NbMo6Cr [Cmmm] | r2SCAN meta-GGA | near-Fermi-level density of states (DOS, window half-width ≈ 0.2 eV): 0.581 states/eV per atom | Hill-averaged shear modulus GH: 115.5 GPa | Young's modulus (Voigt–Reuss–Hill average): 301.2 GPa | VRH Poisson's ratio: 0.304 | polycrystalline P-wave velocity: 6.502 km/s | shear sound speed (polycrystalline): 3.451 km/s
Rb2RuF6 [P-3m1], constrained to the Cs2RuF6 lattice | GGA-PBEsol | near-Fermi-level density of states (DOS, window half-width ≈ 0.2 eV): 0.888 states/eV per atom | spin polarisation in the vicinity of the Fermi level: -100 % | elastic constant C11: 22.28 GPa | elastic constant C12: 7.52 GPa | elastic constant C13: -1.83 GPa | elastic constant C33: 5.40 GPa
Nb3B4 [Immm], (100) in-plane biaxial strain of -1% | GGA-PBEsol | near-Fermi-level density of states (DOS, window half-width ≈ 0.2 eV): 0.280 states/eV per atom | E_strained − E_unstrained: 4.272 meV atom⁻¹ | average in-plane normal stress (+ tensile, − compressive): -6.610 GPa
FeCo5Al4 [P4/mmm], at 5 GPa | GGA-PBEsol | near-Fermi-level density of states (DOS, window half-width ≈ 0.2 eV): 0.475 states/eV per atom | spin polarisation in the vicinity of the Fermi level: 6.64 % | maximum site-projected spin moment: 2.736 μB
Ru2Co5 [R-3m] | GGA-PBEsol | near-Fermi-level density of states (DOS, window half-width ≈ 0.2 eV): 1.244 states/eV per atom | spin polarisation in the vicinity of the Fermi level: -37.70 % | maximum site-projected spin moment: 1.720 μB
ordered In2Se0.5S0.5 [Amm2], (001) in-plane biaxial strain of +1% | r2SCAN meta-GGA | near-Fermi-level density of states (DOS, window half-width ≈ 0.2 eV): 0.208 states/eV per atom | E_strained − E_unstrained: 1.026 meV atom⁻¹ | average in-plane normal stress (+ tensile, − compressive): 0.608 GPa
Co3CuAl4 [P3m1] | HISS | near-Fermi-level density of states (DOS, window half-width ≈ 0.2 eV): 0.251 states/eV per atom | spin polarisation in the vicinity of the Fermi level: 20.22 % | maximum site-projected spin moment: 2.122 μB
AlAsS2 [P2/c], at 6 GPa | HSE06 hybrid DFT | near-Fermi-level density of states (DOS, window half-width ≈ 0.2 eV): 0.111 states/eV per atom
Na4IrS4 [C2/m] | r2SCAN meta-GGA (remark: not the ground state) | near-Fermi-level density of states (DOS, window half-width ≈ 0.2 eV): 0.247 states/eV per atom | spin polarisation in the vicinity of the Fermi level: -94.94 % | Hill-averaged shear modulus GH: 8.39 GPa | Young's modulus (Voigt–Reuss–Hill average): 22.99 GPa | maximum site-projected spin moment: 1.273 μB | VRH Poisson's ratio: 0.370
SnAu [R-3m] | DFT-LDA | near-Fermi-level density of states (DOS, window half-width ≈ 0.2 eV): 0.414 states/eV per atom | average band velocity magnitude at EF: 13.45 10⁵ m/s
RhRu7 [P-6m2], at a pressure of 10 GPa | r2SCAN meta-GGA | near-Fermi-level density of states (DOS, window half-width ≈ 0.2 eV): 1.342 states/eV per atom
Y4Rh3Pt [P4/mmm], (110) in-plane biaxial strain of +3% | optB88-vdW | near-Fermi-level density of states (DOS, window half-width ≈ 0.2 eV): 0.522 states/eV per atom
ZrPt6Cu [P4/mmm], at a pressure of 8 GPa | HSE06 hybrid DFT | near-Fermi-level density of states (DOS, window half-width ≈ 0.2 eV): 0.581 states/eV per atom
TiTaFeCo [F-43m] | mBEEF | near-Fermi-level density of states (DOS, window half-width ≈ 0.2 eV): 0.614 states/eV per atom | average band velocity magnitude at EF: 3.507 10⁵ m/s | spin polarisation in the vicinity of the Fermi level: 54.55 % | maximum site-projected spin moment: 1.410 μB
Sn3Ge2Si3 [P3m1] | r2SCAN meta-GGA | near-Fermi-level density of states (DOS, window half-width ≈ 0.2 eV): 0.147 states/eV per atom
Au2CuZn [P4/mmm] | GGA-PBEsol | near-Fermi-level density of states (DOS, window half-width ≈ 0.2 eV): 0.273 states/eV per atom
NbAu2Zn [Fm-3m] | WC | near-Fermi-level density of states (DOS, window half-width ≈ 0.2 eV): 0.628 states/eV per atom | average band velocity magnitude at EF: 4.205 10⁵ m/s
Ru3ZnSi2 [P4/mmm], at a pressure of 9 GPa | SOGGA11 | near-Fermi-level density of states (DOS, window half-width ≈ 0.2 eV): 0.615 states/eV per atom
PdCu4 [Immm] | HSE06 hybrid DFT | near-Fermi-level density of states (DOS, window half-width ≈ 0.2 eV): 0.228 states/eV per atom
Fe2ZnSi [P4/mmm] | DFT-LDA | near-Fermi-level density of states (DOS, window half-width ≈ 0.2 eV): 0.937 states/eV per atom | average band velocity magnitude at EF: 2.777 10⁵ m/s | spin polarisation in the vicinity of the Fermi level: -60.63 % | maximum site-projected spin moment: 0.650 μB | magnetocrystalline anisotropy K per atom (K > 0 for an easy axis): 0.025 meV atom⁻¹ | magnetocrystalline anisotropy energy density (positive for an easy axis): 0.361 MJ/m³
Rh4Fe [R-3m], at a pressure of 4 GPa | r2SCAN meta-GGA | near-Fermi-level density of states (DOS, window half-width ≈ 0.2 eV): 1.199 states/eV per atom | spin polarisation in the vicinity of the Fermi level: -12.78 % | maximum site-projected spin moment: 3.090 μB
MoRu4Co3 [Cmm2], at 1.5 GPa | r2SCAN meta-GGA | near-Fermi-level density of states (DOS, window half-width ≈ 0.2 eV): 0.977 states/eV per atom | spin polarisation in the vicinity of the Fermi level: -6.07 % | maximum site-projected spin moment: 1.438 μB
NbMoN2 [P-3m1] | r2SCAN meta-GGA | near-Fermi-level density of states (DOS, window half-width ≈ 0.2 eV): 0.398 states/eV per atom | average band velocity magnitude at EF: 6.058 10⁵ m/s
Ti2Pt3Ni3 [Pmmm] | GGA-PBEsol (remark: doubtful: the average over energy may be far from the value at the Fermi level itself, and can even change the other way) | near-Fermi-level density of states (DOS, window half-width ≈ 0.2 eV): 0.335 states/eV per atom